compound & space group & case & theory & remark & result \\
\hline
InAl4P5(100) & I-4, no. 82 & 13.1 Å thick film & HSE06 & - & electron affinity 4.16 eV \\
PtAgF4 & Fmmm & Rh substituting for Pt, 1 in 4 & HISS & doubtful: it relaxed to a cell whose proportions differ from the given one's by over 8% & DOS near EF (about ±0.4 eV) 0.000 states/eV per atom; cell spin magnetic moment 3 μB; largest single-site spin moment (m_max) 1.433 μB \\
CsKTl2Se4 & I422, no. 97 & - & PBEsol & - & average electron effective mass 0.34 m0 \\
BaSr4Ca8(001) & C2/m, no. 12 & 16.4 Å thick film & PBEsol & - & calculated energy gap 0.00 eV \\